{"compound": "boron antimonide", "system": "two-dimensional (2D) nanosheet, two layers, parallel, Sb over Sb", "method": "rev-vdW-DF2", "binding energy of the two layers [J/m²]": 0.164}
{"compound": "Hg₂SiGeN₄", "space_group": "P3m1, #156", "system": "1 + 1 superlattice", "method": "MACE-MPA-0 (machine-learned potential)", "shear modulus (Hill average) [GPa]": 50.40, "Young's modulus (Hill average) [GPa]": 134.6, "elastic constant C11 [GPa]": 179.0, "elastic constant C12 [GPa]": 73.55, "elastic constant C13 [GPa]": 106.3, "elastic constant C33 [GPa]": 389.6}